According to HSE06+D3(BJ), a W vacancy near the interface of amorphous HfO2 on monolayer WSe2 (3.2 Å into the 2D WSe2 monolayer from interface 1, 6 Se nearest neighbours) (remark: one site in one model; the carrier is trapped on other atoms nearby; the defect moves or rebonds away from this site; this method missed its lab check) has a transition level above valence band of monolayer WSe2 (+2/+1) of 0.29 eV, a transition level below conduction band of monolayer WSe2 (+2/+1) of 1.46 eV, a transition level above valence band of amorphous HfO2 (+2/+1) of 2.64 eV, a transition level below conduction band of amorphous HfO2 (+2/+1) of 2.91 eV, a transition level above valence band of monolayer WSe2 (+1/-1) of 0.63 eV and a transition level below conduction band of monolayer WSe2 (+1/-1) of 1.12 eV.
According to TASK, a W vacancy near the interface of amorphous Al2O3 on monolayer WSe2 (3.2 Å into the 2D WSe2 monolayer from interface 2, 6 Se nearest neighbours) (remark: one site in one model; a metastable level in HSE06; includes a wider rearrangement of the stack; the carrier is trapped on other atoms nearby; not converged with the cell's size; a broken-symmetry spin state; the same calculation in HSE06 missed its lab check) has a transition level above valence band of monolayer WSe2 (-2/-3) of 1.19 eV.